First-principles data

## Cd2Ca2SbAsI2 (Fmm2), sheared by +3.6% between the [001] and [100] axes
DFT (PBE) results
mean nearest-neighbour (NN) spacing: 2.797 Å
distance from arsenic to the closest atom in its first coordination shell: 2.567 Å
d_max from As to its first coordination shell: 2.863 Å

## MnCrCl6 (R3)
rev-vdW-DF2 results
formation energy per atom: -1.17 eV atom⁻¹

## BFO (BiFeO3) (R3m), under 12 GPa pressure
DFT (PBEsol) results
ΔV/V0: -8.295 %

## TaSi4C5 (P3m1)
DFT (PBEsol) results
formation energy per atom: -0.10 eV atom⁻¹

## iron(II) chloride (FeCl2), 2D slab, constrained to the FeBr2 lattice
r2SCAN meta-GGA results
work function Φ: 5.63 eV

## La2RuInO6 (Fm-3m)
DFT-LDA results
formation energy per atom: -2.48 eV atom⁻¹

## Cd6SnSeTe6 (Cm), constrained to the SnGe6SeTe6 lattice
DFT (PBE) results
mean nearest-neighbour (NN) spacing: 2.927 Å

## zinc(II) oxide (ZnO) (F-43m)
r2SCAN+D3(BJ)+SOC results
theoretical energy band gap: 1.11 eV
measured: band gap 3.27 eV (zinc blende)

## ZnMgO2 (P3m1)
SevenNet-0 (machine-learned potential) results
mean atomic volume: 12.3 A^3/atom

## CdV2Sc2Mg (Cmmm), (001) in-plane biaxial strain of +2.4%
LAK results
remark: doubtful
D(E) averaged from about 0.2 eV below to about 0.2 eV above EF: 0.447 states/eV per atom

## chromium ditelluride (CrTe2) (Pa-3), opposite spins on successive (001) layers
revPBE results
remark: doubtful: it includes the strain energy of another functional's geometry
energy relative to the FM-initialized state: 56.00 meV per Cr atom

## hcp platinum (P6_3/mmc)
DFT (PBEsol) results
D(E) averaged from about 0.2 eV below to about 0.2 eV above EF: 1.944 states/eV per atom
Fermi-surface average of vF: 3.647 10⁵ m/s

## Ni2RuGe6 (P-3m1)
DFT (PBE) results
remark: doubtful
D(E) averaged from about 0.2 eV below to about 0.2 eV above EF: 0.434 states/eV per atom

## Ni3Co5Fe8 (P2/m), (001) in-plane biaxial strain of +1.6%
DFT (PBE) results
D(E) averaged from about 0.4 eV below to about 0.4 eV above EF: 0.953 states/eV per atom
spin polarization near the Fermi level: -66.94 %
largest on-site spin moment: 2.767 Bohr magnetons
strain energy Es: 4.202 meV/atom
half-trace of the in-plane stress tensor (compression negative): 3.841 GPa

## thallium metaphosphate (TlPO3) (P-42_1c), -1% uniaxial deformation along [001]
SevenNet-l3i5 (machine-learned potential) results
mean atomic volume: 17.4 A^3/atom

## Pb4TeSe3 (Pm-3m)
r2SCAN meta-GGA results
mean atomic volume: 31.0 A^3/atom